Computed values

According to optB88-vdW//rev-vdW-DF2, the surface reaction HCN_ads → CH_ads + N_ads on Ru(0001) with 5.9 × 10¹⁴ cm⁻² of preadsorbed N (surface cell area 1.02 nm²) (remark: the same calculation in rev-vdW-DF2 missed its lab check on clean surfaces' barriers; the barrier may be too high, as the path starts above the reactants' lowest state; any barrier to entering the layer is left out) has an energy of the transition state relative to the gas-phase reactant of 0.16 eV.
At the RPBE + transition-state theory with r2SCAN vibrations level, the Si adatom on MnP-structured RhSi(101) with mixed Rh–Si termination (as-cleaved surface cell kept, top atoms shifted to the lowest minimum found) (remark: the same calculation in r2SCAN missed its lab check on pure metals' adatoms; a lower path may exist) shows a log10 of the defect's own diffusion coefficient in cm²/s at 300 °C (across [010]) of -7.8, a log10 of the surface mass-transport diffusivity δD in cm³/s at 100 °C (across [010], stoichiometric crystal) of -30.9, a log10 of the surface mass-transport diffusivity δD in cm³/s at 300 °C (across [010], stoichiometric crystal) of -23.3 and a log10 of the surface mass-transport diffusivity δD in cm³/s at 400 °C (across [010], stoichiometric crystal) of -21.2.
According to HSE06-D3//r2SCAN+rVV10, AlMe2Cl adsorbed on dried amorphous SiO2, with strained, exposed Si and 1.4 free OH per nm² (molecular adsorption, coverage 0.69 nm⁻²) (remark: the same calculation in r2SCAN+rVV10 missed its lab check; one small patch, and a learned potential made the glass; counts from the monomer, though the vapour can be largely dimers; the surface is metastable, as it has a lower form; at best metastable, as a reacted form is lower in r2SCAN+rVV10) has an adsorption energy (negative if bound) of -1.82 eV.
At the B3LYP-D4/C-PCM level, the second transition state in the aqueous cleavage of the Si-C bond of SiF3-CH3 (a cluster model of a low-k organosilicate) by water (helped by NH3) (3 further explicit waters, etchant at 1 mol/L, associative path; at this point: Si-O forms, Si-C breaks and H transfer) shows a Si-C distance (bond to the leaving group) of 2.178 Å, a magnitude of the imaginary frequency of 1475 cm-1, a Si-O distance (forming bond) of 1.888 Å and an angle between the forming bond and the bond to the leaving group of 78 degrees.
According to r2SCAN+rVV10, a 6-atom Au cluster on the bare MgO(100) surface (before reaction with the surface) (remark: this method missed its lab check; a larger cell may hold a lower, longer shape; the flat form isn't level) has an energy of the heaped or upright form less the flat-lying form of -0.17 eV.
At the rev-vdW-DF2 level, subsurface interstitial H under the Al/Ni-terminated NiAl(110) surface (the most weakly bound atom of an adsorbed layer of 10.0 H atoms/nm² (7 per cell), with the others left on the surface, most stable site 2.15 to 4.3 Å deep) shows a largest displacement of a host atom (in the cell, from all its H atoms together) of 0.20 Å and a strain energy of the host lattice (in the cell, from all its H atoms together) of 0.74 eV.
According to r2SCAN+rVV10, the reaction Si-O + H2O → Si-OH + H-O of one molecule with one Si-O bond in non-crystalline Zn2SiO4 (at one 1.66 Å bond picked as typical, with the attacked Si bonded to 4 O, and the leaving O to 2 Si and 1 Zn at angles of 120° and 121° to the bond, at the transition state) (remark: a learned potential made the glass; other bonds change too; the highest of 2 saddles) has a Bader charge of the attacked Si of 3.22 e, a Bader charge of the leaving O of -1.51 e, a Bader charge of the molecule's O of -1.47 e and a Bader charge of the transferred H of 0.65 e.
According to PBE0-D3(BJ)/SMD//B3LYP-D4, water-induced Ge–Ge bond scission in the GeH(GeH3)2-GeH3 cluster model of germanium in aqueous solution (extra explicit H2O: 3, medium: pure water, mechanism: direct with no adduct) (remark: this method missed its lab check; in ωB97M-V/SMD it lies below a neighboring minimum, so is no barrier from that side) has a Gibbs energy of the second transition state relative to the separated reactants (H transfer, 25 °C) of 154.0 kJ/mol and a Gibbs energy of the third transition state relative to the separated reactants (H transfer, 25 °C) of 149.2 kJ/mol.